r²SCAN predicts that Fe5VSi2 (R-3m) has a V-site Vzz of -0.01 ×10²¹ V/m² and a Si-site Vzz of 0.02 ×10²¹ V/m².
r²SCAN gives Au2B2Se3S (C2) a number of electrons in occupied 5d states per Au atom of 9.7, an occupied Au 5d band centre relative to the VBM of -3.50 eV, a number of electrons in occupied 2p states per B atom of 2.3, a number of electrons in occupied 4p states per Se atom of 4.3, an occupied Se 4p band centre relative to the VBM of -4.04 eV and a number of electrons in occupied 3p states per S atom of 4.4.
r²SCAN predicts that SrAg6Sn6 (Immm) has an average Bader volume per Sr atom of 19.8 Å^3, an average Bader volume per Ag atom of 20.0 Å^3 and an average Bader volume per Sn atom of 25.7 Å^3.
r²SCAN predicts that RuBa2RbO5 (Immm) has a calculated smallest direct band-gap energy Eg,dir of 1.46 eV.
r²SCAN gives Sn2PdMg2 (C2/m) a ρ × λ (worst axis) of 30.7 ×10⁻¹⁶ Ω m².
r²SCAN predicts that AlRh2Ca2 (Immm) (remark: metallic, and in good metals electrons carry most of the heat) has a κel at 300 K from the Wiedemann–Franz relation of 58 W m-1 K-1, a ratio of bulk to shear moduli (K/G) of 2.38, a vl of 4.97 km/s, a transverse wave speed cT of 2.58 km/s, a mean sound speed of 2.89 km/s, a Debye characteristic temperature of 314 K and a κL,min of 0.75 W m-1 K-1.
r2SCAN+rVV10 predicts that Pb5RaBr12 (C2/m) has a V/N of 36.3 Å^3/atom.
r²SCAN gives YScCS (P63mc) an electron band mass of 0.33 m₀.
r²SCAN gives Pt5ScSb (P4/mmm) a ΔHf of -0.82 eV atom⁻¹.
r2SCAN+rVV10 gives C18H22Br4Hg2S2 (P-1) an electron band mass of 6.20 m₀.
r²SCAN gives AuAgPd2Mg4 (R-3m) a plasma energy of 7.57 eV, a vF,rms of 10.8 ×10⁵ m/s, a resistivity–mean free path product (ρλ) of 9.59 ×10⁻¹⁶ Ω m², a minimum unscreened plasma frequency of 7.39 eV, a largest principal plasma frequency of 7.66 eV and a ρλ along the most favorable axis of 9.44 ×10⁻¹⁶ Ω m².
r2SCAN shifted to the HSE06 gap+SOC gives TaBi3O7 (P-1) a photon energy at which the direct absorption coefficient reaches 1 μm⁻¹ of 3.54 eV, a calculated onset energy in excess of the band gap Eg of 0.17 eV, a photon energy at which the direct absorption coefficient reaches 10 μm⁻¹ of 3.92 eV, an α_dir(589 nm) of 0.00 per μm and a η_max of an ideal 0.5 μm thick solar cell (direct transitions only) of 1.2 %.
r²SCAN gives Al3Ir2Sr (Cmcm) a calculated Eg^SOC of 0.00 eV.
r2SCAN+rVV10 gives Ag2RbCl3 (Immm) an n-type DOS effective mass of 0.37 m₀, an effective DOS Nc (T = 300 K) of 5.7e+18 cm⁻³, a splitting between the lowest and second-lowest conduction bands of 2.49 eV, an effective mass of holes of 1.2 m₀, a hole DOS mass mdh of 3.8 m₀ and a valence band effective density of states Nv at 300 K of 1.9e+20 cm⁻³.
r²SCAN predicts that Pu3Na3TeS8 (R-3m) has a VB1–VB2 splitting in the spin channel of the VBM of 0.00 eV and an energy offset to the valence-band maximum of the other spin channel of 1.11 eV.
r2SCAN+U predicts that FeMnP4O12 (C2/c) has a bulk modulus of 62 GPa.
r²SCAN predicts that Rh3Y4Si (Pmm2) has a reflectance at 450 nm of 55 %, a reflectance at 550 nm of 58 %, a reflectance at 633 nm of 58 % and a reflectance at 650 nm of 59 %.
r2SCAN+rVV10 predicts that MoWSe2S2 (P-6m2) has a number of electrons in occupied 3p states per S atom of 4.3 and an occupied S 3p band centre relative to the VBM of -4.30 eV.
r²SCAN gives Pt4Pd4Hf (I4/mmm) an absorptive part of the interband relative permittivity at 0.5 eV of 86, an absorptive part of the interband relative permittivity at 0.75 eV of 52, an absorptive part of the interband relative permittivity at 1 eV of 37, an absorptive part of the interband relative permittivity at 1.25 eV of 35, an absorptive part of the interband relative permittivity at 1.5 eV of 28 and an absorptive part of the interband relative permittivity at 2 eV of 22.
r²SCAN predicts that WMoMn2P4 (P-6m2) has an average Bader volume per W atom of 14.0 Å^3, an average Bader volume per Mo atom of 13.6 Å^3, an average Bader volume per Mn atom of 9.7 Å^3 and an average Bader volume per P atom of 16.1 Å^3.
r²SCAN gives Pt3Rh2V3 (Immm) a number of electrons in occupied 3d states per V atom of 3.8, an occupied V 3d band center relative to the Fermi level of -2.15 eV, a number of electrons in occupied 4d states per Rh atom of 8.2, an occupied Rh 4d band center relative to the Fermi level of -3.15 eV, a number of electrons in occupied 5d states per Pt atom of 8.9 and an occupied Pt 5d band center relative to the Fermi level of -4.22 eV.
r²SCAN gives Ca2AuP (P21/m) an average Bader charge of Ca of 1.43 e, an average Bader charge of Au of -1.19 e and an average Bader charge of P of -1.67 e.
r2SCAN+rVV10 gives Bi2Au3Cs3 (R-3m) an average Bader charge of Cs of 0.73 e, an average Bader charge of Au of -0.52 e and an average Bader charge of Bi of -0.32 e.
r²SCAN predicts that CuP2O6 (C2/c) has a C44 of 17.3 GPa, a C55 of 21.6 GPa, a C66 of 38.6 GPa, a C15 of 20.8 GPa, a C25 of -11.9 GPa and a C35 of -5.0 GPa.